Crystal; Symmetry; Case; Method; Remark; Result
Sc5CuS8; F-43m; -; mBEEF; doubtful: it includes the strain energy of another functional's geometry; formation enthalpy -1.91 eV per atom
Ti6MoCo5; No. 71; (001) facet, 18.8 Å thick layer; BEEF-vdW; doubtful: it includes the strain energy of another functional's geometry; E_surf 2.04 J/m²
La2PdAl2; No. 12; (001) facet, 9.2 Å thick layer; HSE06; doubtful: it includes the strain energy of another functional's geometry; E_surf 1.02 J/m²
AuGaSe2; No. 33; (010) facet, 8.5 Å thick layer; optB86b-vdW; -; electron affinity χ 4.00 eV